{"compound": "Al₆P₅As", "space_group": "P4̄m2", "method": "SevenNet-0 (machine-learned potential)", "bulk elastic modulus [GPa]": 85}
{"compound": "cubic perovskite caesium tin bromide", "method": "PBEsol+D3(BJ)", "remark": "doubtful: differences from other cells or methods may come from unequal k-meshes, smearings or other settings", "bulk elastic modulus [GPa]": 23}
{"compound": "Al₅PAs₂Sb₂", "space_group": "R3m", "method": "PET-MAD-S 1.6 (machine-learned potential)", "bulk elastic modulus [GPa]": 61}
{"compound": "FeSi2", "space_group": "Fm-3m", "method": "PET-OMat-S (machine-learned potential)", "bulk elastic modulus [GPa]": 123, "experiment": "FeSi2 (Cmce): bulk modulus 243.5 GPa"}